DFT results

TiYTa2O8 (C2, No. 5) / HSE03 / calculated band gap: 2.40 eV